r2SCAN run on Hf2ZrN (hafnium zirconium nitride) (space group Cmmm, orthorhombic) finished: DOS(EF) (with SOC) = 0.40 per eV per atom, E_coh with spin-orbit coupling = 6.65 eV per atom
r2SCAN run on Sc3RuAl3Si2 (scandium ruthenium aluminum silicide) (space group P-62m, hexagonal) finished: EFG tensor eigenvalue Vzz for Sc = -1.76 ×10²¹ V/m², quadrupole asymmetry parameter for scandium = 0.87, absolute value of eQV_zz/h at the scandium nucleus = 9.37 MHz, highest NQR transition frequency for Sc = 1.84 MHz, EFG tensor eigenvalue Vzz for Ru = 1.65 ×10²¹ V/m², quadrupole asymmetry parameter for ruthenium = 0.00